[PW91] Pb₃S₂Se (C2/m, #12) (remark: doubtful): hole mass (harmonic mean over directions) = 0.138 m_e
[GGA-PBE] Cd₂InSbS₄Br₂ (Cm, #8): hole mass (harmonic mean over directions) = 0.776 m_e
[PBE+D3(BJ)] Hf₃S₄Se₂ (Cm, #8): hole mass (harmonic mean over directions) = 0.382 m_e
[GGA-PBE] Ba2PbAs2O8 (P1): hole mass (harmonic mean over directions) = 1.708 m_e
[WC] SnGeSTe (Cm, #8): hole mass (harmonic mean over directions) = 0.166 m_e
[PBE+rVV10L] molybdomenite (lead selenite), two-dimensional structure, 1 layer thick (remark: doubtful): hole mass (harmonic mean over directions) = 2.381 m_e
[DFT-LDA] CdAlInO4 (Imma) (remark: doubtful): hole mass (harmonic mean over directions) = 1.376 m_e
[r2SCAN+rVV10] HfZrTi₂O₈ (P422, #89) (remark: doubtful): hole mass (harmonic mean over directions) = 2.677 m_e
[GGA-PBEsol] ordered GeS₀.₅Se₀.₅ (Pmc2₁, #26), two-dimensional structure, 4L: hole mass (harmonic mean over directions) = 0.415 m_e
[GGA-PBE] MgCd₂Zn₃O₆ (C2, #5): hole mass (harmonic mean over directions) = 0.412 m_e, energy of mixing from MgZnO2 and CdZnO2 in the P-4m2 structure = 5.428 meV/atom
[PBEsol+U] Ti₄N₄SO (Cm, #8): hole mass (harmonic mean over directions) = 3.078 m_e
[GGA-PBE] Sc2InGaO6 (R3) (remark: doubtful): hole mass (harmonic mean over directions) = 1.536 m_e
[DFT-LDA] CdZnAl₃GaO₈ (R3m, #160): hole mass (harmonic mean over directions) = 1.029 m_e, energy of mixing from CdZnGa4O8 and CdZnAl4O8 in the F-43m structure = 4.008 meV/atom
[r2SCAN+D3(BJ)] ordered In₀.₇₅Ga₀.₂₅Te (Pm, #6), two-dimensional structure, 3L: hole mass (harmonic mean over directions) = 1.241 m_e
[rev-vdW-DF2] beta-zirconium nitride chloride, two-dimensional structure, 2L: hole mass (harmonic mean over directions) = 1.510 m_e
[GGA-PBEsol] Cd₄S₂TeSe (Pm, #6) (remark: doubtful): hole mass (harmonic mean over directions) = 0.158 m_e